DFT results

r²SCAN+U+rVV10 gives Rb3AgCu2Cl8 (C2/m) a closest Cu–Cl contact distance of 2.16 Å, a closest Ag–Cl contact distance of 2.50 Å and a closest Rb–Cl contact distance of 3.14 Å. r²SCAN+rVV10 gives LaCeO2Br2 (P4mm) a closest Ce–O contact distance of 2.37 Å, a closest La–O contact distance of 2.39 Å, a closest Ce–Br contact distance of 3.27 Å and a closest La–Br contact distance of 3.27 Å.